compound; symmetry; system; theory; remark; result
gaseous MnCp(C2H4)(CO)2; -; name: dicarbonyl(cyclopentadienyl)(ethylene)manganese; PBE0-D3(BJ)//ωB97X-D3(BJ); "not checked against measurements; the double hybrid and the other functionals disagree"; "AIE 6.86 eV; EA_ad (anion is a loosely bound fragment complex) 0.32 eV"
antipolar orthorhombic (Pbca) ZrO2 with Al on 6.25% of the cation sites and W on 3.12% of the cation sites; -; stress-free, one quasi-random Zr29Al2WO64 cell; r²SCAN+rVV10; -; "O effective coordination number 3.3; average length of bonds to O 2.121 Å"
pristine W(110) slab; -; "band of the W-O stretch of O bonded to Mo and W (mixed with the Mo-O stretch of O bonded to Mo and W; one mode per cell) at the reacting site after the step MoOCl4 → MoOCl3* + Cl*, cell area 1.1 nm²"; r²SCAN+rVV10; the product may have lower forms; "d_avg of the bonds involved in the stretching mode 1.879 Å; bond-projected interatomic force constant in Cartesian coordinates 15.8 eV/Å²"
amorphous In-Ga-Zn oxide (In:Ga:Zn = 3:1:1); -; "O atom (bonded to 2 In and 2 Zn; 3.17 Å from the defect) at interstitial H (charge +1; as a hydroxyl; nearest metals In at 2.4 Å, Zn at 2.5 Å, Zn at 2.6 Å, In at 2.6 Å and In at 2.6 Å)"; HSE06 on r²SCAN geometries; "such values missed their lab check; a learned potential made the glass"; C_Q (e²qQ/h) of ¹⁷O 3.34 MHz
reaction Cu(P(CH3)3)(Cp)* → Cu(cyclo[CCHCHCHCH])(P(CH3)3)* + H* on Al/Cu-terminated θ-CuAl2(101); -; -; rev-vdW-DF2; "this method missed its lab check; a bond is so stretched that an adsorbate may be little more than its pieces"; activation barrier relative to the adsorbed reactant 1.16 eV
MgZnSe2; P-4m2; Be on Mg's site, an ordered alloy; DD-RSH-CAM; a charge may not be stable; "ε(0/2+) − Ev 0.28 eV; Ec − ε(0/2+) 3.48 eV"
amorphous In-Ga-Zn oxide (In:Ga:Zn = 1:2:1); -; "O atom (bonded to 1 In and 2 Ga; to 1 In, 2 Ga and 1 Zn without the defect; 2.12 Å from the defect) at an O vacancy holding one H (charge +1; as H on metal; the missing O was bonded to 1 In and 2 Ga; nearest metals Ga at 1.8 Å, Ga at 2.2 Å, In at 3.3 Å, In at 3.4 Å and Ga at 3.5 Å)"; LAK on r²SCAN geometries; "such values missed their lab check; a learned potential made the glass"; C_Q (e²qQ/h) of ¹⁷O -3.77 MHz
Ni; Fm-3m; Sn migration by the vacancy mechanism, path: the lowest for long-range travel, on Ni's site, paired with a vacancy of Ni; RPBE; this method missed its lab check; "ΔP_min, lowest principal value of the transition-state elastic dipole tensor less the orientational average of the ground-state one (P > 0 for expansion) -1.6 eV; intermediate principal value of the saddle-point elastic dipole tensor relative to the orientation-averaged ground state (positive = expansive) 0.6 eV; highest principal value of the activation elastic dipole tensor (saddle point minus orientation-averaged ground state, positive for expansion) 7.8 eV"